Computed values

bare Mo(110) slab, surface Mo atom (bonded to 10 Mo, and to F of the adsorbate; level with the adsorbate-free surface's top heavy atom; one of 2 alike) beside intact adsorbed CF3, coverage 0.89 per nm² by PBEsol ΔSCF on r2SCAN+rVV10 geometries (remark: its lab check passed, but had no case like this) => core-level Mo 3d5/2 binding energy (from the Fermi level, calibrated to one measured line) 227.80 eV, core-level Mo 3d5/2 binding-energy shift (relative to the substrate's own line) -0.10 eV